At the DFT-PBEsol level, AgCd₂GaTe₄ (I4̄2m, no. 121) ((001) plane strained biaxially by -0.5%) shows a lowest ω_opt(Γ) (< 0 if imaginary) of 32.16 cm⁻¹.

According to PET-OMat-S (machine-learned potential), MgIrZn₂ (I4̄m2, no. 119) has a lowest ω_opt(Γ) (< 0 if imaginary) of 108.1 cm⁻¹.

At the DFT (r2SCAN) level, Hf₂GaC (P6₃/mmc, no. 194) shows a lowest ω_opt(Γ) (< 0 if imaginary) of 53.62 cm⁻¹.

According to hybrid DFT (HSE06), YRu₂GeAs (I4mm, no. 107) has a lowest ω_opt(Γ) (< 0 if imaginary) of 126.4 cm⁻¹.

According to PET-OMAD-S (machine-learned potential), Y₆AlGaSe₄ (C2/m, no. 12) (under biaxial strain of +1.5% in the (001) plane, other dimensions fixed) has a lowest ω_opt(Γ) (< 0 if imaginary) of 61.25 cm⁻¹.

According to MACE-MPA-0 (machine-learned potential), MgSc₄Zr (P4/mmm, no. 123) has a lowest ω_opt(Γ) (< 0 if imaginary) of 83.30 cm⁻¹.

According to DFT (r2SCAN), Ag₂CdSiSe₃Te (Cm, no. 8) ((100) plane strained biaxially by -3%) has a lowest ω_opt(Γ) (< 0 if imaginary) of 20.17 cm⁻¹.

At the MACE-MPA-0 (machine-learned potential) level, Eu2FeH6 (Fm-3m) (-1% biaxial strain in the (001) plane) shows a lowest ω_opt(Γ) (< 0 if imaginary) of 113.8 cm⁻¹.